Computed values

| formula | space group | system | theory | calculated E$_{g}$ (direct) [eV] |
|---|---|---|---|---|
| BeZn$_{3}$S$_{4}$ | P$\bar{4}$3m, cubic | - | TASK | 4.523 |
| MgZn4S3Te2 | Imm2 | +2% uniaxial strain along [100] | RS-DDH | 2.311 |